Simulation summary

Crystal  Space group  Case  Method  Remark  Result
diamond (carbon)  -  Cl_C defect, charge state -1, 2 unpaired electrons, free-carrier scattering neglected  r2SCAN + T-matrix and Boltzmann transport  this method missed its lab check on dopants that give free carriers; leaves out scattering by the defect's spin or reorientation  κ_ph (T = 300 K, n_def = 1 × 10¹⁷ cm⁻³) 2320 W/m-K; phonon thermal conductivity at 300 K and a defect density of 1 × 10¹⁸ cm⁻³ 2150 W/m-K; κ_ph (T = 300 K, n_def = 1 × 10¹⁹ cm⁻³) 1440 W/m-K; lattice thermal conductivity at 300 K for a defect concentration of 1 × 10²⁰ cm⁻³ 576 W/m-K
amorphous InGaZnO4 of low density (5.53 g/cm³)  -  O atom (bonded to 1 Ga and 3 Zn; 3.06 Å from the defect) at interstitial H (charge +1; as a hydroxyl; nearest metals In at 2.5 Å, Zn at 2.6 Å, Zn at 2.8 Å, Ga at 2.9 Å and Zn at 3.2 Å)  HSE06 on r2SCAN geometries  such values missed their lab check; a learned potential made the glass  ¹⁷O C_Q -2.93 MHz
bare Ru(0001) surface  -  ordered monolayer of the thiol C6H6S (R-SH → RS* + ½ H2, R = phenyl), 4.54 molecules/nm², 2 per cell  optB88-vdW on rev-vdW-DF2 geometries  this kind of calculation missed its lab check; such changes were mostly too negative; noisy by about 0.05 eV  WF shift vs. uncoated substrate -2.15 eV
H-terminated Si(100)-(2×1) (one H per dimer atom)  -  surface Si atom (bonded to 3 Si, and to O of the adsorbate; level with the adsorbate-free surface's top heavy atom) beside reacted MeCHO (turned into C2H5O (with H from the slab, on Si)), surface coverage 0.85 nm⁻²  r2SCAN ΔSCF on r2SCAN+rVV10 geometries  other products may be lower  Si 2p3/2 core-level binding energy (CLBE, from the surface's pre-adsorption vacuum level, aligned to one measured peak) 104.66 eV; Si 2p3/2 binding energy shift relative to the substrate peak 0.81 eV; initial-state contribution to the substrate-referenced silicon 2p3/2 binding-energy shift 0.43 eV; Si 2p3/2 final-state shift vs. the substrate line 0.38 eV
coherent epitaxial film of Al0.5Ga0.5N on the (0001) surface of GaN  -  Ga atom (bonded to 4 N at 1.94 to 1.96 Å; 6.2 Å into the GaN from the interface at the Ga face (0001) of GaN) in a stack  PBEsol ΔSCF on HSE06 geometries  atoms' shifts narrowly missed their lab check; one small model of the interface; the alloy is an ordered stand-in  E_B − ⟨E_B⟩ for Ga 2p (average taken inside the GaN) 0.00 eV; initial-state component of the gallium 2p chemical shift from the mean peak position inside the GaN 0.00 eV; electronic relaxation contribution to the Ga 2p BE shift from the average over interior gallium atoms of the GaN 0.00 eV
O interstitial at the (2 -3 5)/(-1 0 -1) asymmetric GB (104°) of NiSi (MnP structure)  -  MLIP stability rank 2/156 (rank 1 most stable), solute coverage 0.79 atoms/nm²  r2SCAN + Landauer transport  this method missed its lab check on pure metals' clean boundaries; may depend on the cell's size; may not be converged  segregation-induced change in GB specific resistance 0.21 fΩ m²; RA 2.15 fΩ m²; average electron reflection coefficient, incident from the (2 -3 5) grain 54.6 %; average electron reflection coefficient, incident from the (-1 0 -1) grain 58.0 %; G/A (Landauer) 0.2620 ×10¹⁵ S/m²
H2 adsorbed on Mo(110) with a precoverage of 4.5 N(CH3)2 nm⁻²  -  1.12 nm² surface supercell  rev-vdW-DF2  it may split as it lands  net adsorbate charge (Bader partitioning of the electron density) 0.00 e; adsorbate-induced work function change -0.01 eV; highest-frequency harmonic mode of the adsorbate 4279 1/cm
reaction Al(CH3CH(CH2)CH3)3* → Al(CH3CH(CH2)CH3)2* + CH3CH(CH2)CH3* on Al-terminated RuAl(100)  -  -  optB88-vdW//rev-vdW-DF2  this method puts whole depositions too far uphill  reaction energy E_rxn, non-interacting separate adsorbates -0.06 eV
first intermediate of Si–O bond scission in Si(OH)F2-OSiH3 (SiO2 cluster model) by aqueous H2F3⁻  -  3 further explicit waters, etchant at 1 mol/L, associative path; at this point: adduct  ωB97M-V/SMD//B3LYP-D4  -  WBI(Si–O_leaving) 0.64; partial charge on the central Si from IAO population analysis 1.99 e; net atomic charge of the leaving O from IAO population analysis -1.01 e
an N vacancy near the interface of Si4O5N2 on Si(001)  -  3.0 Å into the amorphous Si4O5N2 from interface 2, at a site bonded to 3 Si, Fermi level at the VBM of Si, against N2 molecules  HISS  one site in one model; probably a metastable form; not checked against measurements  ΔH_f (q = 0) 4.97 eV
amorphous 2:1:1 indium-gallium-zinc oxide  -  O atom (bonded to 1 In and 2 Ga; 3.27 Å from the defect) at an O vacancy holding one H (charge +1; as H on metal; the missing O was bonded to 1 In and 2 Ga; nearest metals Ga at 1.8 Å, In at 2.0 Å, Ga at 2.7 Å, Zn at 3.2 Å and In at 3.3 Å)  HSE06 on r2SCAN geometries  such values missed their lab check; a learned potential made the glass; the sign means little, as η is near 1  ¹⁷O C_Q -5.37 MHz
gas-phase electron-impact dissociative ionization e + GeOCl2 → GeCl2⁺ + O + 2e  -  -  CCSD(T)//ωB97X-D3(BJ)  not checked against measurements  0 K thermochemical threshold energy 13.59 eV
amorphous In-Ga-Zn oxide (In:Ga:Zn = 2:3:1)  -  O atom (bonded to 2 Ga and 2 Zn; 2.54 Å from the defect) at an O vacancy holding two H (charge 0; as two H on metals; the missing O was bonded to 1 In and 2 Ga; nearest metals Ga at 1.8 Å, In at 2.1 Å, Ga at 2.5 Å, Zn at 3.3 Å and Ga at 3.4 Å)  r2SCAN  such values missed their lab check; a learned potential made the glass  ¹⁷O C_Q -1.99 MHz; η_Q 0.86
β-trisilicon tetranitride  No. 176  Cr_Si defect  DD-RSH-CAM  -  r_min(Cr–N), charge state q = -2 1.96 Å; off-center distance of the Cr dopant, charge state -2 0.05 Å
TiN(111) covered by 2/3 ML O + 1/3 ML OH, both on the N sites that continue the bulk lattice  -  C atom (in C4HF5, which has no bond to the surface; bonded to 2 F and C; one of 2 alike) of reacted hexafluorobutadiene (split into C4HF5 (with H from the slab, with no bond to the surface) and HF (with H from the slab, with no bond to the surface)), surface coverage 1.08 nm⁻²  r2SCAN+rVV10  an idealized termination; other products may be lower  smallest bonded C–F distance 1.31 Å; length of the longest carbon–fluorine bond 1.34 Å; d_C-C 1.33 Å; vertical position with respect to the top non-H surface atom prior to adsorption 3.3 Å
single interstitial Na atom in a-CaMgSi2O6  -  q = 0, mean over supercells  r2SCAN  not checked against measurements; a learned potential made the glass; charge or spin leaves the guest in some cells  activation barrier for moving 10 Å from the ground-state site 2.17 eV
wz-AlN:Li,P with 12.5% Li and 12.5% P as percentages of all cation sites  -  0 GPa, Al36Li6P6N48 quasirandom supercell, single configuration  r2SCAN+rVV10  -  mean net Bader charge of Al 2.50 e; mean net Bader charge of P 3.47 e; mean net Bader charge of Li 0.87 e; mean net Bader charge of N -2.42 e
interstitial hydrogen at the coincidence boundary between B20-type CoSi(001) and the Ti-terminated TiN(111) surface  -  Γ = 1/1.15 atoms/nm², 6:15 interface supercell, twisted by 0°, TiN lattice strained 1.5% and -2.4%  PBEsol  the same calculation in r2SCAN missed its lab check; an idealized interface, with no sites tried inside the TiN; the interface was relaxed in a higher electronic state; the conductor would break within itself first  Rice-Wang change in work of separation per solute atom, solute on the CoSi fracture surface (negative if embrittling) 0.01 eV
the reaction cyclo[CH(Si)CHCHCHCH]* → (Cp)* + Si* on Si-terminated MnP-type RhSi(011) (axes b < a < c)  -  -  optB88-vdW//rev-vdW-DF2  not checked against measurements  reaction energy E_rxn, non-interacting separate adsorbates -0.09 eV
hexagonal tungsten monocarbide (WC)  No. 187  oxygen trapped by the tungsten vacancy, O next to 5 W and 1 C, host C displaced off the lattice sites, including the vacancy's formation, O taken from H2O with release of H2, removed W referred to the pure element  RPBE on rescaled r2SCAN geometries  not checked against measurements  heat of solution without zero-point correction 6.85 eV; solution energy with zero-point vibrational energy (ZPVE) evaluated at the r2SCAN level 6.64 eV
methylated amorphous SiO2 with 2.8 × 10¹⁴ Si-CH3/cm² and 1.4 × 10¹⁴ OH/cm² (SiOCH model)  -  RuO4 adsorbed, 1.45 nm² surface unit cell  rev-vdW-DF2//r2SCAN+rVV10  not checked against measurements; a lower, reacted state exists; one patch of a glass that a learned potential made; the slab may have a lower form  non-dissociative adsorption energy (negative if bound) -0.48 eV
gas-phase reaction Al(hfac)(CH3)2 → Al(hfac)(CH3) + CH3  -  hfac: hexafluoroacetylacetonate  RPBE//PBE0-D3(BJ)  not checked against measurements  Δ_rH(298 K) 233.9 kJ/mol
hydrogen–silver neutral-atom pair in isolation  -  spin-polarized (unrestricted), lowest state found  scalar-relativistic r2SCAN  -  ⟨S²⟩ at 0.25 Å 0.00; ⟨S²⟩ at 0.3 Å 0.00; ⟨S²⟩ at 0.35 Å 0.00; ⟨S²⟩ at 0.4 Å 0.00; ⟨S²⟩ at 0.45 Å 0.00; ⟨S²⟩ at 0.5 Å 0.00
orthorhombic NbNiB  No. 63  relaxed using the r2SCAN functional, c the shortest axis and b the longest  r2SCAN with spin–orbit coupling + Boltzmann transport with a constant mean free path  the same calculation in r2SCAN missed its lab check; the mean Hall coefficient's sign depends on the scattering that is assumed; so anisotropic that a polycrystal's value can lie far from the mean  ordinary R_H at 295 K (H ∥ a, low-field limit, negative if electron-like) -1.17 ×10⁻¹⁰ m³/C; ordinary low-field Hall coefficient R_H for B ∥ b at 295 K (negative for electrons) 3.41 ×10⁻¹⁰ m³/C; low-field ordinary R_H (295 K, H ∥ c) -2.02 ×10⁻¹⁰ m³/C; directional mean of the ordinary Hall coefficient for ω_cτ ≪ 1 at 295 K (R_H < 0 for electrons) 0.073 ×10⁻¹⁰ m³/C
Σ25 (430)[001] symmetric tilt grain boundary in CsCl-type NiAl  -  -  RPBE  not checked against measurements; may depend on the cell's size  grain boundary formation energy 0.874 J/m2
Al  Fm-3m  interstitial S  PBEsol  not checked against measurements; may not be converged with the cell's size  ΔE_f relative to the most stable S site 1.00 eV
rutile MgF2  P42/mnm  As on F's site  r2SCAN  the spin is unsure  N_unpaired (q = +3) 1; N_unpaired (q = +2) 0.0; N_unpaired (q = +1) 1; N_unpaired (q = 0) 2; N_unpaired (q = -1) 1; N_unpaired (q = -2) 0.0
cubic wolfram (W)  No. 229  niobium replacing tungsten at the pure edge (1/2)⟨111⟩ dislocation, b = 1/2⟨111⟩, line direction ⟨112⟩, slip plane (110), defect spacing of 7.7 Å along the line  PBEsol  -  Nb nearest-neighbour distance at the dislocation core 2.72 Å; Löwdin atomic charge of Nb at the dislocation core 0.13 e; core-centre distance of the minimum-energy site 1.7 Å; ΔV/V (Voronoi) of its most favorable site in the clean core 16.7 %
the gas-phase abstraction MoF5 + CH3 → MoF4 + CH3F  -  -  CCSD(T)//ωB97X-D3(BJ)  the same calculation in ωB97M-V missed its lab check on transition metals' reaction enthalpies  Δ_rH(298 K) -69.4 kJ/mol
substitutional C on the Cl site in freestanding BiOCl monolayer  -  -  r2SCAN+rVV10 with spin–orbit coupling  one charge is never the lowest in HSE06 (negative U); such values missed their lab check  (2-/-) defect level above the top of the valence band 2.00 eV; (2-/-) defect level below the bottom of the conduction band 0.85 eV; Fermi-level position of the -1/-2 charge-state transition, with the vacuum level as zero -5.74 eV
monoclinic HfO2  P21/c  Te on O's site, on the O site with 4 Hf neighbours at a mean 2.20 Å, net spin 0 μB at charge +4 and 1 μB at charge +3  r2SCAN + one-dimensional multiphonon theory with HSE06 coupling  it has rearranged away from the named sites; one charge is never the lowest (negative U); an unsure charge correction; from an extrapolated curve; other routes probably dominate; such values missed their lab check badly, and real capture can be far faster  electron-capture cross section of the +4 charge state at 300 K, direct multiphonon process 1.2e-16 cm²
amorphous InGaO_x (In/Ga = 3/1)  -  O atom (neighbours Ga at 1.82 Å (which has 4 O), In at 2.08 Å (5 O), In at 2.13 Å (5 O)), sample 3, generated by quenching, no defect introduced  r2SCAN  not checked against measurements; a learned potential made the glass  initial-state O 1s core-level binding energy shift relative to the O average in the defect-free film 0.08 eV